Within MACE-MPA-0 (machine-learned potential), a phosphorus dopant on an oxygen site (site 1 of 4) in Ba4Ru3O10 (space group Cmce) (1 of 20 replaced) is found to have an energy of substitution of 3.20 eV. The (010) facet of TiRu3Al2 (space group Cmmm) (t_film = 19.0 Å) was studied in LDA, where its DOS near E_F (about ±0.2 eV) equals 0.754 states/eV per atom. Within GGA-PBEsol, MgAu2AgAl2 (space group P-3m1) is found to have a bulk modulus K of 108 GPa. Neutral antisite titanium on the silicon sublattice (next to 2 Si, 4 Ta and 2 V) in TiTa2VSi8 (space group C2) (periodic cell with 36 atoms) was studied in LDA, where its DOS near E_F (about ±0.4 eV) equals 0.477 states/eV per atom. A gallium dopant on a copper site in CaCu3Ir4O12 (space group Im-3) (1 of 6 replaced) was studied in r²SCAN, where its lattice parameter a equals 7.439 Å, its mean dopant-site bond length (CN = 4) equals 1.916 Å and its change in average atomic volume equals -0.276 %. A neutral Cl interstitial in Rb2PdF2Cl2 (space group Pmm2) (28-atom cell) was studied in optPBE-vdW, where its theoretical largest gap near E_F equals 1.500 eV and its theoretical occupied-unoccupied gap equals 0.000 eV. The (010) facet of CrAs2 (chromium diarsenide) (space group Cmc21) (t_film = 11.3 Å) was studied in r²SCAN, where its average nearest-neighbor distance ⟨d_NN⟩ equals 2.440 Å, its slab thickness d between the centres of the outermost atoms equals 10.47 Å and its shortest interatomic distance d_min equals 2.402 Å. Within r²SCAN, RbTlO (space group C2/m) is found to have a ΔH_f of -1.08 eV per atom. Within r²SCAN, Rb2MgFeH6 (space group P-3m1) is found to have a conduction-band effective mass of 1.42 m_0. Within r²SCAN, a copper dopant on a nickel site in delta-Al3Ni2 (1 of 18 replaced) is found to have a lattice parameter a of 4.014 Å, a length of lattice vector c of 4.863 Å, a mean dopant-site bond length (CN = 11) of 2.563 Å and a change in average atomic volume of 0.374 %. Within LDA, rutile hafnium dioxide (space group P42/mnm) (remark: doubtful: it includes the strain energy of another functional's geometry) is found to have a ΔH_f of -3.82 eV per atom. In the lab, HfO2 (phase not stated) shows a formation enthalpy of -271.1 kcal/mol (298 K). Within HISS, the (010) facet of Mg2GeSiO6 (space group P21/c) (t_film = 10.1 Å) is found to have an ionization potential (IP) of 8.05 eV. A 2D form of ZrTiSnS6 (space group R3) (1-layer) was studied in rVV10 (remark: doubtful), where its electron affinity χ equals 6.08 eV. Within MS-PBEl, the (110) facet of LaYAgAl (space group F-43m) (t_film = 7.8 Å) (remark: doubtful: the cell's symmetry or starting geometry may have kept it from a lower structure) is found to have an electron work function of 3.23 eV. Within r²SCAN, a zinc dopant on a nickel site in Ni3CuS8 (space group R-3) (1 of 6 replaced) is found to have a spin polarisation in the vicinity of the Fermi level of 43.71 %, a total magnetic moment per cell of 8 μ_B and a maximum spin magnetic moment on a single atom of 1.301 μ_B. Within HSE, V2NbTa2C5 (space group R-3m) (remark: doubtful: the cells may differ in a second way, such as a distortion that only some of them made, so their differences needn't come from the stated change) is found to have a DOS near E_F (about ±0.4 eV) of 0.306 states/eV per atom. Within PBEsol+DMFT, Mg2Sc2Co (space group I4/mmm) is found to have a maximum long-time d-shell magnetic moment in the paramagnetic phase of 0.533 μ_B, a maximum equal-time d-shell moment of 1.497 μ_B and a quasiparticle mass renormalisation of 1.530. Within r²SCAN, an erbium dopant on a tin site in chalcopyrite zinc tin diphosphide (1 of 8 replaced) (remark: doubtful) is found to have a total magnetic moment per cell of 3.005 μ_B and a maximum spin magnetic moment on a single atom of 2.899 μ_B. Within HISS, the (100) facet of FrNa2AsS4 (space group I-42m) (t_film = 3.6 Å) is found to have an ionization potential (IP) of 6.41 eV. A neutral hydrogen interstitial defect in Ti6RuCu5 (space group Cm) (36-atom simulation cell, with respect to the elemental phases) was studied in r²SCAN, where its formation energy E_f equals -0.75 eV. Within HISS, the (001) facet of Pb2STe (space group C2/m) (t_film = 14.3 Å) is found to have an electron affinity χ of 3.40 eV. HgZn5Se3Te3 (space group P3m1) was studied in HSE, where its theoretical largest gap near E_F equals 1.134 eV and its theoretical occupied-unoccupied gap equals 1.134 eV. Within r²SCAN, Al substituting for Ga in wurtzite GaP (space group P63mc) (1 in 24) is found to have a lattice parameter a of 3.843 Å, a length of lattice vector c of 6.338 Å, a mean dopant-site bond length (CN = 4) of 2.364 Å and a change in average atomic volume of 0.076 %. Within SCAN+rVV10, the neutral sodium vacancy (site 1 of 2) in Na2CaSnBr6 (space group R3) (30-atom simulation cell, with respect to the elemental phases) (remark: doubtful: it includes the strain energy of another functional's geometry) is found to have a formation energy E_f of 3.81 eV. A magnesium dopant on a scandium site in ScPtGa (space group P-6m2) (1 of 12 replaced) was studied in r2SCAN+SOC, where its DOS near E_F (about ±0.4 eV) equals 0.531 states/eV per atom. Within HSE, a zinc dopant on an indium site (site 1 of 7) in In7P4As3 (space group R3m) (1 of 21 replaced) is found to have a theoretical largest gap near E_F of 0.743 eV and a theoretical occupied-unoccupied gap of 0.000 eV. Within MS1, the neutral chlorine vacancy (next to 3 Cd) in a sheet of MgCd2Cl6 (periodic cell with 27 atoms) (remark: doubtful) is found to have an ionization potential (IP) of 5.46 eV. Within r²SCAN, a neutral Al-on-Fe antisite in Fe2Al3 (space group I4/mmm) (25-atom cell) is found to have a DOS near E_F (about ±0.4 eV) of 0.462 states/eV per atom, a spin polarisation in the vicinity of the Fermi level of -9.74 %, a total magnetic moment per cell of 1.523 μ_B and a maximum spin magnetic moment on a single atom of 0.776 μ_B. Within vdW-DF2, a (110) film of Ba2SrZn (about 8 Å thick) is found to have an electron work function of 2.81 eV. Ba2Sc2O2Te3 (space group C2/m) was studied in SevenNet-0 (machine-learned potential), where its ΔH_f equals -2.18 eV per atom. A silicon dopant on a gallium site (site 5 of 6) in InGa6As6Sb (space group Cm) (1 of 18 replaced) was studied in LDA (remark: doubtful: it includes the strain energy of another functional's geometry), where its energy of substitution equals 1.25 eV. HfNb2C3 (space group P-3m1) was studied in GGA-PBEsol, where its single-crystal elastic constant C33 equals 540.0 GPa, its single-crystal elastic constant C44 equals 241.6 GPa, its Poisson's ratio (Hill) equals 0.208, its v_L (polycrystal) equals 7.732 km/s, its v_t (polycrystal) equals 4.695 km/s and its θ_D^el equals 686.5 K.